Simulation summary

When the SiO2 model cluster Si(OSiH3)(OH)2-OSiH3 at the second transition state of its silicon–oxygen bond scission by H3PO4 in aqueous medium (4 further explicit waters, etchant at 1 mol/L, associative path; at this point: H transfer) is calculated with B3LYP-D4/C-PCM, the Si(central)–O(leaving) bond length is 1.832 Å and the imaginary-mode frequency νi (magnitude) is 570 1/cm.
When the third intermediate in the aqueous cleavage of the Si-O bond of Si(OSiH3)F2-OSiH3 (a cluster model of SiO2) by acid hydrolysis with H3O⁺ (6 further explicit waters, etchant at 1 mol/L, associative path; at this point: adduct) is calculated with B3LYP-D4/C-PCM, the Si(central)–O(leaving) bond length is 1.934 Å.
We ran B3LYP-D4/C-PCM on the third transition state for neutral hydrolysis of the Si-O bond of Si(OSiH3)(OH)2-OSiH3, a cluster model of SiO2, in pure water (6 further explicit waters, in pure water, associative path; at this point: Si-O breaks) and found that its Si(central)–O(leaving) bond length is 2.212 Å and its imaginary-mode frequency νi (magnitude) is 122 1/cm.
We ran B3LYP-D4/C-PCM on the third transition state in the aqueous cleavage of the Si-O bond of Si(OH)F2-OH by H2PO4⁻ (3 further explicit waters, etchant at 1 mol/L, associative path; at this point: Si-O breaks) and found that its Si(central)–O(leaving) bond length is 2.269 Å and its imaginary-mode frequency νi (magnitude) is 156 1/cm.
When the second transition state in the aqueous cleavage of the Si-O bond of Si(OH)3-OC2H5 (a cluster model of deposited SiO2) by H3PO4 (3 further explicit waters, etchant at 1 mol/L, associative path; at this point: Si-O breaks) is calculated with B3LYP-D4/C-PCM, the Si(central)–O(leaving) bond length is 2.247 Å and the imaginary-mode frequency νi (magnitude) is 111 1/cm.
When the second transition state in the aqueous cleavage of the Si-O bond of Si(OH)F2-OH by H2F3⁻ (3 further explicit waters, etchant at 1 mol/L, associative path; at this point: H transfer) is calculated with B3LYP-D4/C-PCM, the Si(central)–O(leaving) bond length is 1.697 Å and the imaginary-mode frequency νi (magnitude) is 497 1/cm.
We ran B3LYP-D4/C-PCM on the intermediate in the aqueous cleavage of the Si-O bond of Si(NH2)2(OH)-OSiH3 (a cluster model of silicon oxynitride) by OH⁻ with N(CH3)4⁺ (3 further explicit waters, etchant at 1 mol/L, its parts already together, associative path; at this point: adduct) and found that its Si(central)–O(leaving) bond length is 1.779 Å.
We ran B3LYP-D4/C-PCM on Int-1 of the acidic (H3O⁺) hydrolysis of Si–O in the SiO2 model cluster Si(OH)2F–OSi(OH)3 (aqueous) (4 further explicit waters, etchant at 1 mol/L, associative path; at this point: adduct) (remark: a structure keeps a stray imaginary mode) and found that its Si(central)–O(leaving) bond length is 1.649 Å.